Simulation summary

## hexagonal lanthanum oxide (P3̄m1), Oᵢ, charge +1, spin 1/2, about Ci symmetry, nucleus: La with 7 O at 2.37 to 2.75 Å, 4.11 Å from the atom with the most spin, mean of 2 alike
PBEsol on HSE06 geometries results
remark: this charge is never the stable one; the isotropic part lacks core polarization
isotropic part of the ¹³⁹La hyperfine tensor: -0.01 MHz
anisotropic ¹³⁹La hyperfine coupling constant b (A∥ = a + 2b): 0.76 MHz